one K atom on suspended graphene containing a single C vacancy, at the transition state for crossing the sheet by r2SCAN+rVV10 => distance from the sheet's mid-plane 0.15 Å, q_Bader(K) 0.74 e, Hirshfeld-partitioned spin magnetization on K 0.12 Bohr magnetons, spin moment of the whole cell (N↑ − N↓) 1 Bohr magnetons, minimum K–C distance 2.10 Å, deformation energy of the sheet 5.49 eV
Al (single atom) / free-standing pristine 1L InSe, at the transition state for crossing the sheet by r2SCAN+rVV10 => distance from the sheet's mid-plane 0.00 Å, q_Bader(Al) 0.89 e, minimum Al–Se distance 2.56 Å, minimum Al–In distance 2.83 Å, deformation energy of the sheet 1.18 eV